Calculated properties

At the r2SCAN ΔSCF on r2SCAN+rVV10 geometries level, a Hf atom (in C3H9HfO3; bonded to 3 O, and to 2 O of the surface) of the adsorbed product of the step O-H* + Hf(OMe)4 → O-Hf(OMe)3* + MeOH on hydroxylated monoclinic HfO2(-111), with 2.3 terminal OH and 2.3 bridging OH per nm² (coverage 0.76 per nm²) (remark: not checked against measurements; the product may have lower forms; less sure for a transition metal in a compound) shows a core-level Hf 4f7/2 binding-energy shift (relative to Hf bonded to 4 O in gaseous Hf(OMe)4) of -0.21 eV, an initial-state part of the Hf 4f7/2 shift (relative to Hf bonded to 4 O in gaseous Hf(OMe)4) of 0.99 eV and a final-state (screening) part of the Hf 4f7/2 shift (relative to Hf bonded to 4 O in gaseous Hf(OMe)4) of -1.20 eV.